We ran ωB97M-V/SMD//B3LYP-D4 on the aqueous cleavage of the Ga-As bond of Ga(OH)2(H2O)-AsH2 (a cluster model of GaAs) by water (6 further explicit waters, in pure water, hydrolysis) (remark: this method missed its lab check; includes the metal's uptake of water; the metal may hold too few waters) and found that its ΔG of the reactant complex vs. separated reactants (25 °C) is -6.3 kJ mol⁻¹, its relative Gibbs free energy of transition state 1 (H transfer, 25 °C, separated reactants = 0) is 72.3 kJ mol⁻¹, its free energy of the intermediate with respect to the isolated reactants at 25 °C (bond unbroken, no new group on the metal center except water) is 13.1 kJ mol⁻¹ and its Gibbs free energy of the product complex relative to the separated reactants at 25 °C is -5.0 kJ mol⁻¹. When a hole-induced peroxide defect (self-trapped holes, net charge +2) in amorphous In-Ga-Zn oxide of atomic ratio In:Ga:Zn = 4:1:1 (on atoms within a few Å of an O site at the top of the valence band, originally bonded to Zn at 2.01 Å, Zn at 2.02 Å, In at 2.13 Å, In at 2.27 Å, Fermi level at the conduction band minimum, against the perfect film) is calculated with HISS (remark: a learned potential made the glass; not checked against measurements, and a related check on crystals missed; one site in one model), the formation energy in charge state +2 is 2.93 eV.